Computed values

MgP2O6 [C2/c] was studied in r²SCAN shifted to the HSE06 gap, where its absorption threshold for vertical transitions at α = 1 μm⁻¹ equals 8.26 eV, its computed onset energy in excess of the band gap Eg equals 0.37 eV, its absorption threshold for vertical transitions at α = 10 μm⁻¹ equals 9.50 eV, its α_dir(589 nm) equals 0.00 per μm and its ideal solar cell efficiency for a 0.5 μm thick absorber with direct absorption only equals 0.0 %.

Within r²SCAN shifted to the HSE06 gap, Na2HoWO4(PO4) [Ibca] is found to have a long-wavelength refractive index of 1.70, an ion-clamped dielectric constant of 2.91, a real part of the complex refractive index at 589 nm of 1.73, a long-wavelength birefringence of 0.040, a birefringence value (Δn) at λ = 589 nm of 0.042 and a Vd of 48.

Within DFT (r2SCAN), SrYCu2O5 [P4/mmm] is found to have an EFG Vzz (Sr) of 5.54 ×10²¹ V/m², a (Vxx − Vyy)/Vzz at the Sr site of 0.00, a modulus of the strontium nuclear quadrupole coupling e²Qq/h of 40.8 MHz, a highest-frequency Sr NQR line of 6.81 MHz, an EFG Vzz (Y) of -2.72 ×10²¹ V/m² and a (Vxx − Vyy)/Vzz at the Y site of 0.00.

V4NiRu5 [P4/mmm] was studied in DFT (r2SCAN), where its free-carrier plasma frequency equals 3.33 eV, its rms electron group velocity at EF equals 2.65 ×10⁵ m/s, its bulk resistivity × electron mean free path equals 13.2 ×10⁻¹⁶ Ω m², its minimum plasma frequency equals 2.35 eV, its maximum Drude plasma frequency equals 3.73 eV and its resistivity scaling figure of merit ρλ for the best axis equals 10.5 ×10⁻¹⁶ Ω m².